{"compound": "Ba3(CO3)Cl4", "space_group": "Pnma", "method": "r²SCAN", "K/μ": 2.20, "longitudinal elastic wave velocity (vl) [km s⁻¹]": 3.71, "shear wave velocity [km s⁻¹]": 1.98, "average sound velocity [km s⁻¹]": 2.21, "θD [K]": 232, "glass limit of κ_lat [W m-1 K-1]": 0.53}
{"compound": "Cu-Ag-Zn compound Cu₄AgZn₈", "space_group": "I4/mmm", "method": "r²SCAN", "Cu-site Vzz [×10²¹ V/m²]": -3.73, "asymmetry parameter η of the Cu EFG tensor": 0.20, "unsigned quadrupole coupling constant (QCC) of Cu [MHz]": 19.8, "highest zero-field quadrupole resonance frequency of the Cu nuclei [MHz]": 9.97, "Ag-site Vzz [×10²¹ V/m²]": -0.56, "asymmetry parameter η of the Ag EFG tensor": 0.00}